Computed values

## calcium-doped HfO2 in the polar Pca2_1 phase, Ca on 3.12% of cation sites with compensating V_O on 1.56% of O sites, (111) film at +2% biaxial strain, one quasi-random Hf31CaO63 cell, uniform polarization reversal with oxygen crossing the cation planes, through Pbcm
r2SCAN+rVV10 results
mean travel of the anions relative to the cations: 0.745 Å
effective charge of an anion over its travel: -2.03 e

## wz-AlN:Zn,Hf with 8.33% Zn and 8.33% Hf as percentages of all cation sites, stress-free, one quasi-random Al40Zn4Hf4N48 cell, uniform polarization reversal through the layered hexagonal structure
r2SCAN+rVV10 results
mean travel of the anions relative to the cations: 1.142 Å
effective charge of an anion over its travel: -2.97 e

## HfO2:(Y,Nb) in the polar Pca2₁ phase, on 12.5% and 12.5% of cation sites respectively, stress-free, one quasi-random Hf24Y4Nb4O64 cell, uniform polarization reversal with oxygen crossing the cation planes, through Pbcm
r2SCAN+rVV10 results
mean travel of the anions relative to the cations: 0.698 Å
effective charge of an anion over its travel: -2.03 e

## polar orthorhombic (Pca21) ZrO2 with Y on 3.12% of the cation sites and Ta on 3.12% of the cation sites, stress-free, one quasi-random Zr30YTaO64 cell, uniform polarization reversal with oxygen crossing the cation planes, through Pbcm
r2SCAN+rVV10 results
mean travel of the anions relative to the cations: 0.699 Å
effective charge of an anion over its travel: -2.02 e

## wz-AlN:Zn,Si with 8.33% Zn and 8.33% Si as percentages of all cation sites, (0001) film at -2% biaxial strain, one quasi-random Al40Zn4Si4N48 cell, uniform polarization reversal through the layered hexagonal structure
r2SCAN+rVV10 results
mean travel of the anions relative to the cations: 1.258 Å
effective charge of an anion over its travel: -2.92 e

## polar orthorhombic (Pca21) Hf0.5Zr0.5O2 with Al on 3.12% of the cation sites, Ga on 3.12% of the cation sites and compensating vacancies on 1.56% of the O sites, stress-free, one quasi-random Hf15Zr15AlGaO63 cell, uniform polarization reversal with the polar and spacer layers swapping roles
r2SCAN+rVV10 results
mean travel of the anions relative to the cations: 0.481 Å
effective charge of an anion over its travel: -1.96 e

## cobalt-doped Hf0.5Zr0.5O2 in the polar Pca2_1 phase, Co on 3.12% of cation sites with compensating V_O on 1.56% of O sites, stress-free, one quasi-random Zr16Hf15CoO63 cell, uniform polarization reversal with the polar and spacer layers swapping roles
r2SCAN+rVV10 results
mean travel of the anions relative to the cations: 0.550 Å
effective charge of an anion over its travel: -1.96 e

## lanthanum-doped Hf0.5Zr0.5O2 in the polar Pca2_1 phase, La on 12.5% of cation sites with compensating V_O on 3.12% of O sites, stress-free, one quasi-random Hf14Zr14La4O62 cell, uniform polarization reversal with oxygen crossing the cation planes, through Pbcm
r2SCAN+rVV10 results
remark: includes an atom's hop to another site
mean travel of the anions relative to the cations: 0.814 Å
effective charge of an anion over its travel: -2.01 e

## wurtzite AlN with Er on 41.7% of the cation sites, stress-free, one quasi-random Al28Er20N48 cell, uniform polarization reversal through the layered hexagonal structure
r2SCAN+rVV10 results
mean travel of the anions relative to the cations: 1.084 Å
effective charge of an anion over its travel: -3.01 e

## wurtzite Al0.67Sc0.33N doped with Ca on 6.25% of cation sites and charge-compensated by vacancies on 2.08% of the N sites, stress-free, one quasi-random Al29Sc16Ca3N47 cell, uniform polarization reversal through the layered hexagonal structure
r2SCAN+rVV10 results
mean travel of the anions relative to the cations: 0.919 Å
effective charge of an anion over its travel: -3.07 e

## Zr-doped o-HfO2 (Pca2₁) at 25% of the cation sites, with the dopants layered in successive adjacent cation planes perpendicular to a, stress-free, Hf24Zr8O64 cell, uniform polarization reversal with oxygen crossing the cation planes, through Pbcm
r2SCAN+rVV10 results
mean travel of the anions relative to the cations: 0.690 Å
effective charge of an anion over its travel: -2.04 e

## indium-doped HfO2 in the polar Pca2_1 phase, In on 6.25% of cation sites with compensating V_O on 1.56% of O sites, stress-free, one quasi-random Hf30In2O63 cell, uniform polarization reversal with the polar and spacer layers swapping roles
r2SCAN+rVV10 results
mean travel of the anions relative to the cations: 0.545 Å
effective charge of an anion over its travel: -1.94 e

## wurtzite Al0.75Sc0.25N with 2.08% Lu on the cation sublattice, stress-free, one quasi-random Al35Sc12LuN48 cell, uniform polarization reversal through the layered hexagonal structure
r2SCAN+rVV10 results
mean travel of the anions relative to the cations: 1.095 Å
effective charge of an anion over its travel: -3.00 e

## yttrium-doped ZrO2 in the polar Pca2_1 phase, Y on 6.25% of cation sites with compensating V_O on 1.56% of O sites, (111) film at 0% biaxial strain, one quasi-random Zr30Y2O63 cell, uniform polarization reversal through the tetragonal structure
r2SCAN+rVV10 results
mean travel of the anions relative to the cations: 0.529 Å
effective charge of an anion over its travel: -1.97 e

## wurtzite GaN with 25% Sb on the cation sublattice, stress-free, one quasi-random Ga36Sb12N48 cell, uniform polarization reversal through the layered hexagonal structure
r2SCAN+rVV10 results
remark: an electronic state is unsure
mean travel of the anions relative to the cations: 1.357 Å
effective charge of an anion over its travel: -2.87 e

## polar orthorhombic (Pca21) Hf0.5Zr0.5O2 with Ni on 6.25% of the cation sites and compensating vacancies on 3.12% of the O sites, stress-free, one quasi-random Hf15Zr15Ni2O62 cell, uniform polarization reversal with the polar and spacer layers swapping roles
r2SCAN+rVV10 results
mean travel of the anions relative to the cations: 0.490 Å
effective charge of an anion over its travel: -1.97 e

## HfO2:(La,Ta) in the polar Pca2₁ phase, on 12.5% and 12.5% of cation sites respectively, stress-free, one quasi-random Hf24La4Ta4O64 cell, uniform polarization reversal with the polar and spacer layers swapping roles
r2SCAN+rVV10 results
remark: the polar phase is strongly distorted
mean travel of the anions relative to the cations: 0.452 Å
effective charge of an anion over its travel: -1.95 e

## polar o-HfO2 with 6.25% of the cations replaced by Ce, (111) film at +1% biaxial strain, one quasi-random Hf30Ce2O64 cell, uniform polarization reversal with the polar and spacer layers swapping roles
r2SCAN+rVV10 results
mean travel of the anions relative to the cations: 0.543 Å
effective charge of an anion over its travel: -1.93 e

## La-doped wurtzite AlN with La on 25% of cation sites, filling adjacent (0001) planes one after another, stress-free, Al36La12N48 cell, uniform polarization reversal through the layered hexagonal structure
r2SCAN+rVV10 results
mean travel of the anions relative to the cations: 1.357 Å
effective charge of an anion over its travel: -2.63 e

## wz-GaN:Ca,Hf with 12.5% Ca and 12.5% Hf as percentages of all cation sites, stress-free, one quasi-random Ga36Ca6Hf6N48 cell, uniform polarization reversal through the layered hexagonal structure
r2SCAN+rVV10 results
mean travel of the anions relative to the cations: 1.216 Å
effective charge of an anion over its travel: -3.03 e

## wz-GaN:Mg,Ti with 16.7% Mg and 16.7% Ti as percentages of all cation sites, stress-free, one quasi-random Ga32Mg8Ti8N48 cell, uniform polarization reversal through the layered hexagonal structure
r2SCAN+rVV10 results
mean travel of the anions relative to the cations: 1.235 Å
effective charge of an anion over its travel: -3.01 e

## wz-AlN:Ca,Si with 8.33% Ca and 8.33% Si as percentages of all cation sites, (0001) film at +1% biaxial strain, one quasi-random Al40Ca4Si4N48 cell, uniform polarization reversal through the layered hexagonal structure
r2SCAN+rVV10 results
mean travel of the anions relative to the cations: 1.156 Å
effective charge of an anion over its travel: -3.01 e

## scandium-doped ZrO2 in the polar Pca2_1 phase, Sc on 18.8% of cation sites with compensating V_O on 4.69% of O sites, stress-free, one quasi-random Zr26Sc6O61 cell, uniform polarization reversal through the tetragonal structure
r2SCAN+rVV10 results
remark: a more distorted form of the stress-free polar phase is lower
mean travel of the anions relative to the cations: 0.422 Å
effective charge of an anion over its travel: -2.01 e

## polar orthorhombic (Pca21) ZrO2 with B on 12.5% of the cation sites and compensating vacancies on 3.12% of the O sites, stress-free, one quasi-random Zr28B4O62 cell, uniform polarization reversal with oxygen crossing the cation planes, through Pbcm
r2SCAN+rVV10 results
remark: the polar phase is strongly distorted
mean travel of the anions relative to the cations: 0.860 Å
effective charge of an anion over its travel: -2.01 e

## polar orthorhombic (Pca21) ZrO2 with Gd on 6.25% of the cation sites and compensating vacancies on 1.56% of the O sites, (001) film at -2% biaxial strain, one quasi-random Zr30Gd2O63 cell, uniform polarization reversal with the polar and spacer layers swapping roles
r2SCAN+rVV10 results
mean travel of the anions relative to the cations: 0.539 Å
effective charge of an anion over its travel: -2.07 e

## aluminum-doped ZrO2 in the polar Pca2_1 phase, Al on 6.25% of cation sites with compensating V_O on 1.56% of O sites, (111) film at +1% biaxial strain, one quasi-random Zr30Al2O63 cell, uniform polarization reversal with oxygen crossing the cation planes, through Pbcm
r2SCAN+rVV10 results
mean travel of the anions relative to the cations: 0.803 Å
effective charge of an anion over its travel: -2.01 e

## polar o-HfO2 with 6.25% of the cations replaced by Ti, (111) film at +1% biaxial strain, one quasi-random Hf30Ti2O64 cell, uniform polarization reversal with the polar and spacer layers swapping roles
r2SCAN+rVV10 results
mean travel of the anions relative to the cations: 0.537 Å
effective charge of an anion over its travel: -1.94 e

## polar orthorhombic (Pca21) ZrO2 with La on 3.12% of the cation sites and Ta on 3.12% of the cation sites, stress-free, one quasi-random Zr30LaTaO64 cell, uniform polarization reversal through the tetragonal structure
r2SCAN+rVV10 results
mean travel of the anions relative to the cations: 0.570 Å
effective charge of an anion over its travel: -1.97 e

## wurtzite AlN with 50% In on the cation sublattice, stress-free, one quasi-random Al24In24N48 cell, uniform polarization reversal through the layered hexagonal structure
r2SCAN+rVV10 results
mean travel of the anions relative to the cations: 1.281 Å
effective charge of an anion over its travel: -2.97 e

## wurtzite AlN with 8.33% In on the cation sublattice, (0001) film at +2% biaxial strain, one quasi-random Al44In4N48 cell, uniform polarization reversal through the layered hexagonal structure
r2SCAN+rVV10 results
mean travel of the anions relative to the cations: 1.125 Å
effective charge of an anion over its travel: -3.02 e

## polar orthorhombic (Pca21) Hf0.5Zr0.5O2 with Al on 6.25% of the cation sites, Ga on 6.25% of the cation sites and compensating vacancies on 3.12% of the O sites, stress-free, one quasi-random Hf14Zr14Al2Ga2O62 cell, uniform polarization reversal with oxygen crossing the cation planes, through Pbcm
r2SCAN+rVV10 results
remark: the polar phase is strongly distorted; includes an atom's hop to another site
mean travel of the anions relative to the cations: 0.824 Å
effective charge of an anion over its travel: -2.01 e

## aluminum-doped Hf0.5Zr0.5O2 in the polar Pca2_1 phase, Al on 6.25% of cation sites with compensating V_O on 1.56% of O sites, (111) film at +2% biaxial strain, one quasi-random Hf15Zr15Al2O63 cell, uniform polarization reversal through the tetragonal structure
r2SCAN+rVV10 results
remark: the tetragonal structure is distorted
mean travel of the anions relative to the cations: 0.396 Å
effective charge of an anion over its travel: -1.94 e